Li2UBr6 (010) (space group C2/m), thickness t = 11.7 Å; GGA-PBEsol; mean nearest-neighbor separation: 2.603 angstrom; separation of the film's two opposite outermost atomic planes: 9.882 angstrom; separation of the closest pair of atoms: 2.542 angstrom
Cd2ZnSe3 (010) (space group Imm2), thickness t = 18.9 Å; r2SCAN+D3(BJ)-ATM; conduction band minimum below the vacuum level: 4.33 eV
Mg3Ru (100) (space group I4/mmm), thickness t = 4.1 Å; HISS; theoretical electronic band gap: 0.00 eV
Ca5Mg (space group P-6m2); r²SCAN; lattice constant a: 3.876 angstrom; c lattice constant: 18.47 angstrom